Computed values

We ran r2SCAN on BaMg2Sn2 [P4/nmm] (r2SCAN structure) and found that its product of bulk resistivity and electron mean free path for current along a, with constant mean free path is 34.2 ×10⁻¹⁶ Ω m², its (ρ₀λ)_c, constant mean free path is 543 ×10⁻¹⁶ Ω m² and its resistivity × mean free path (constant MFP, based on direction-averaged conductivity) is 49.8 ×10⁻¹⁶ Ω m².

When a surface Al atom (bonded to 3 O, and to N of the adsorbate; 0.6 Å above the adsorbate-free surface's top heavy atom; one of 2 alike) beside reacted SiMe2(NMe2)2 (split into C4H12NSi (on Al and O) and C2H6N (on Al)) on clean α-Al2O3(0001) (0.73 nm⁻² coverage) is calculated with PBEsol ΔSCF on r2SCAN+rVV10 geometries (remark: its lab check passed, but had no case like this; its calibration, in a metal, may not carry over; other products may be lower), the Al 2p3/2 core-level binding energy (CLBE, from the surface's pre-adsorption vacuum level, aligned to one measured peak) is 77.80 eV.

When the initial uptake of (2,4-dimethylpentadienyl)(ethylcyclopentadienyl)ruthenium after the inhibitor (dimethylamino)trimethylsilane (100 Pa; a layer with a one-molecule gap in each cell wherever it stays) on pair of bare Ru(0001) and, as its reference, amorphous SiO2 with 4.1 OH/nm² (at 10 Pa precursor) is calculated with transition-state theory on r2SCAN+rVV10 (no better than guessing on published processes) (remark: this method missed its lab check on sticking probabilities; first steps on ideal surfaces, not a film's selectivity; one patch of a glass that a learned potential made; the slab has a lower form; this approach missed its lab check on selectivity; uptake on Ru(0001) may be too high; uptake on SiO2 is rough), the log10(R_Ru(0001)/R_SiO2) for uptake at 150 °C is 18.1 and the log10(R_Ru(0001)/R_SiO2) for uptake at 250 °C is 15.7.

We ran rev-vdW-DF2 on BH2 on Cl/Mo(110) at an Cl precoverage of 5.3 atoms/nm² (1.12 nm² surface supercell) (remark: the layer rearranges into a higher form than its reference, and a lower one may exist) and found that its Bader net charge Q_ads is -0.63 e, its ΔΦ (after minus before adsorption) is 0.17 eV and its ω_max of the adsorbate (harmonic) is 2503 1/cm.

When an H atom (neighbours Ga at 1.62 Å (which has 4 O), Ga at 1.70 Å (4 O); nearest O at 2.36 and 2.55 Å) at an O vacancy holding one H (charge -1; as H on metal; the missing O was bonded to 3 Ga; nearest metals Ga at 1.6 Å, Ga at 1.9 Å, Ga at 2.4 Å, Ga at 3.2 Å and Ga at 3.5 Å) in amorphous Ga2O3 is calculated with HSE06 on r2SCAN geometries (remark: such values missed their lab check, which had only other elements; a learned potential made the glass; metals trap two of the electrons, and in HSE06 such forms are almost never as stable as charge +1), the ²H QCC (C_Q) is 0.093 MHz and the asymmetry parameter of the nuclear quadrupole interaction is 0.31.

We ran DLPNO-CCSD(T)/CBS//B3LYP-D4 plus ωB97M-V/SMD solvation on the aqueous cleavage of the Si-Si bond of SiH(NH2)2-SiH3 (a cluster model of silicon-rich nitride) by HF2⁻ (3 added explicit waters, c(etchant) = 1 mol/L, along the associative path) (remark: this method missed its lab check; the change with temperature is unreliable; probably overstates the barrier, as another protonated group would leave first) and found that its per-bond log10 TST rate (rate in s⁻¹) for 1 M etchant at T = 80 °C is 2.9.

We ran r2SCAN+rVV10 on tetragonal (P42/nmc) ZrO2 with uncompensated vacancies on 3.12% of the O sites (clamped to the polar phase's (111) plane at 0% biaxial strain, in its own lowest orientation, Zr32O62 cell) and found that its effective coordination number (ECN) of Zr is 6.5, its average bond length of Zr is 2.154 Å, its effective coordination number (ECN) of O is 3.3 and its average bond length of O is 2.154 Å.

When Ta(NMe2)5 adsorbed on hydroxylated bixbyite Y2O3(111), with 3.1 bridging OH per nm² (not dissociated, surface concentration 0.52E14 cm-2) is calculated with ωB97M-V//r2SCAN+rVV10 (remark: not checked against measurements), the adsorption energy (negative if bound) is -1.34 eV.

When polar α-In2Se3-type monolayer Ga2Te3 covered with a monolayer of InSe (1×1/1×1 stacking, polar layer strained to match, polarization pointing toward InSe on its tetrahedral side) is calculated with optB86b-vdW (remark: not checked against measurements; rough, as the gap is nearly or fully closed), the Eb is 19.57 meV Å⁻², the interlayer spacing d (between the facing atomic planes) is 3.180 Å and the voltage of the top-side vacuum with respect to the bottom-side vacuum is 0.401 V.

We ran r2SCAN+rVV10 on the reaction O-HfCl3* + H2O → O-HfCl2(OH)* + HCl (co-reactant's ligand exchange; following O-H* + HfCl4 → O-HfCl3* + HCl; the grafted Hf is bonded to one O and two OH of the surface) on hydroxylated hexagonal La2O3(0001) at a coverage of 10.0 OH per nm² (surface cell area 1.20 nm²) (remark: not checked against measurements) and found that its pre-reaction adsorption energy, negative when bound is -0.96 eV, its E(separated products) − E(separated reactants) is 0.57 eV, its energy of the adsorbed products relative to the separated reactants, before desorption is -0.04 eV and its product desorption energy is 0.61 eV.

We ran harmonic transition-state theory on optB88-vdW//rev-vdW-DF2 on cleavage of hydrogen from surface-bound CH3NH2, with CH2NH2 and H both staying adsorbed, on θ-CuAl2(001) terminated by aluminum (remark: the same calculation in rev-vdW-DF2 missed its lab check on barriers) and found that its log10 of the forward rate coefficient in s⁻¹ at 200 °C is -3.1, its log10 of the forward rate coefficient in s⁻¹ at 300 °C is -0.4, its log10 of the forward rate coefficient in s⁻¹ at 400 °C is 1.5, its log10 of the site-normalized backward rate constant in s⁻¹ at unit coverages, 300 °C is 0.9 and its log10 of the reaction probability per gas-surface collision at 300 °C is -7.6.

When the reaction Si2H6(g) → SiH3* + SiH3* (dissociative adsorption; SiH3 goes to the Ge atom and SiH3 to the Si atom) at neighbouring atoms of two dimers in one row (bare Si and bare Ge) on otherwise H-passivated Si(001)-2×1 surface (surface cell area 2.36 nm²) is calculated with rev-vdW-DF2//r2SCAN+rVV10 (remark: not checked against measurements), the pre-reaction adsorption energy, negative when bound is -0.67 eV and the reaction energy from separated reactants to product is -2.51 eV.